Computed values

Within r²SCAN+rVV10, Sr2NH (R-3m, no. 166) is found to have a volumetric mass density of 4.05 g cm⁻³ and a cohesive energy (E_coh) of 3.56 eV atom⁻¹.

Within DFT-HSE06, Ac2ZnZrO6 (C2/m, no. 12) is found to have a calculated minimum vertical gap between the valence and conduction bands of 6.00 eV and a volumetric mass density of 8.46 g cm⁻³.